Pt<sub>2</sub>GaGe(001) slab [#11], slab: large | the study of adsorption in BEEF-vdW (on RPBE's structures) | BEEF-vdW ensemble uncertainty in the O adsorption energy 0.15 eV | BEEF-vdW uncertainty in the adsorption energy of CO 0.39 eV | BEEF-vdW error estimate for the adsorption energy of O relative to that of CO 0.49 eV
Hf<sub>2</sub>Zr<sub>2</sub>Hg<sub>2</sub>C<sub>3</sub>(01-13) slab [#164], slab: large | the study of adsorption in BEEF-vdW (on RPBE's structures) | BEEF-vdW ensemble uncertainty in the O adsorption energy 0.33 eV
LiPt<sub>4</sub>Sn<sub>7</sub>(111) slab [#215], slab: large | the study of adsorption in BEEF-vdW (on RPBE's structures) | BEEF-vdW ensemble uncertainty in the O adsorption energy 0.63 eV | BEEF-vdW uncertainty in the adsorption energy of CO 0.14 eV | BEEF-vdW error estimate for the adsorption energy of O relative to that of CO 0.70 eV
Fe3Pd [Fm-3m], (110) surface | the study of adsorption in BEEF-vdW (on RPBE's structures) | BEEF-vdW ensemble uncertainty in the O adsorption energy 0.22 eV | BEEF-vdW ensemble uncertainty in the N adsorption energy 0.30 eV | Bayesian error estimate (BEEF-vdW) for the difference in nitrogen and oxygen adsorption energies 0.23 eV
VIr<sub>3</sub>(0001) slab [#194], slab: large | the study of adsorption in BEEF-vdW (on RPBE's structures) | BEEF-vdW ensemble uncertainty in the O adsorption energy 0.18 eV | BEEF-vdW uncertainty in the adsorption energy of CO 0.15 eV | BEEF-vdW error estimate for the adsorption energy of O relative to that of CO 0.27 eV
B20 PtGa(100) slab, slab: large | the study of adsorption in BEEF-vdW (on RPBE's structures) | BEEF-vdW ensemble uncertainty in the O adsorption energy 0.62 eV | BEEF-vdW uncertainty in the adsorption energy of CO 0.14 eV | BEEF-vdW error estimate for the adsorption energy of O relative to that of CO 0.71 eV
Fe2P-type Pt<sub>2</sub>Ge(11-21) slab | the study of adsorption in BEEF-vdW (on RPBE's structures) | BEEF-vdW ensemble uncertainty in the O adsorption energy 0.22 eV | BEEF-vdW uncertainty in the adsorption energy of OH 0.14 eV | BEEF-vdW error estimate for the adsorption energy of O relative to that of OH 0.17 eV
Pt<sub>8</sub>Ag<sub>14</sub>F(001) slab [#10] | the study of adsorption in BEEF-vdW (on RPBE's structures) | BEEF-vdW ensemble uncertainty in the O adsorption energy 0.41 eV | BEEF-vdW uncertainty in the adsorption energy of OOH 0.35 eV | BEEF-vdW error estimate for the adsorption energy of O relative to that of OOH 0.29 eV
CaPt<sub>2</sub>Sn<sub>3</sub>(111) slab [#224], slab: large | the study of adsorption in BEEF-vdW (on RPBE's structures) | BEEF-vdW ensemble uncertainty in the O adsorption energy 0.37 eV | BEEF-vdW uncertainty in the adsorption energy of CO 0.20 eV | BEEF-vdW error estimate for the adsorption energy of O relative to that of CO 0.52 eV
Hg<sub>2</sub>Hf<sub>2</sub>Zr<sub>2</sub>N<sub>3</sub>(0001) slab [#164], slab: large | the study of adsorption in BEEF-vdW (on RPBE's structures) | BEEF-vdW ensemble uncertainty in the O adsorption energy 0.22 eV
gamma-Nb4N3 [I4/mmm], (100) surface | the study of adsorption in BEEF-vdW (on RPBE's structures) | BEEF-vdW ensemble uncertainty in the O adsorption energy 0.38 eV
Ag4ZnGa3O8 [R-3m], (10-11) surface, slab: large | the study of adsorption in BEEF-vdW (on RPBE's structures) | BEEF-vdW ensemble uncertainty in the O adsorption energy 0.11 eV | BEEF-vdW uncertainty in the adsorption energy of OOH 0.26 eV | BEEF-vdW error estimate for the adsorption energy of O relative to that of OOH 0.18 eV
Mn<sub>2</sub>AsTe(10-10) slab [#187], slab: large | the study of adsorption in BEEF-vdW (on RPBE's structures) | BEEF-vdW ensemble uncertainty in the O adsorption energy 0.38 eV
NiCu<sub>2</sub>AgAuAl<sub>2</sub>(001) slab [#129], slab: large | the study of adsorption in BEEF-vdW (on RPBE's structures) | BEEF-vdW ensemble uncertainty in the O adsorption energy 0.26 eV
Ag<sub>8</sub>MgAl<sub>7</sub>O<sub>16</sub>(01-12) slab [#166], slab: large | the study of adsorption in BEEF-vdW (on RPBE's structures) | BEEF-vdW ensemble uncertainty in the O adsorption energy 0.15 eV | BEEF-vdW uncertainty in the adsorption energy of OOH 0.34 eV | BEEF-vdW error estimate for the adsorption energy of O relative to that of OOH 0.26 eV